Computed values

Task: estimate the binary-encounter-Bethe (BEB) theory on G0W0 levels//ωB97X-D3(BJ) result for gaseous Al(C5Me5)Me2 (name: dimethyl(pentamethylcyclopentadienyl)aluminium) (remark: not checked against measurements).
Answer: total electron-impact ionization cross section Q_ion(8 eV) 0.115 Å², total electron-impact ionization cross section Q_ion(10 eV) 1.02 Å², total electron-impact ionization cross section Q_ion(12 eV) 2.40 Å², total electron-impact ionization cross section Q_ion(15 eV) 6.22 Å², total electron-impact ionization cross section Q_ion(20 eV) 14.7 Å² and total electron-impact ionization cross section Q_ion(30 eV) 26.6 Å²

Q: What does binary-encounter-Bethe (BEB) theory on G0W0 levels//ωB97X-D3(BJ) give for gaseous Mo(NtBu)Me2 (name: (tert-butylimido)dimethylmolybdenum) (remark: not checked against measurements)?
A: The total electron-impact ionization cross section Q_ion(8 eV) is 0.0219 Å², the total electron-impact ionization cross section Q_ion(10 eV) is 0.639 Å², the total electron-impact ionization cross section Q_ion(12 eV) is 1.91 Å², the total electron-impact ionization cross section Q_ion(15 eV) is 4.98 Å², the total electron-impact ionization cross section Q_ion(20 eV) is 11.2 Å² and the total electron-impact ionization cross section Q_ion(30 eV) is 19.6 Å².